[MACE-MPA-0+D3(BJ) (machine-learned potential)] HfSiO4 (F-43m), (110) surface, 8.7 Å film: γ_surf = 1.50 J/m2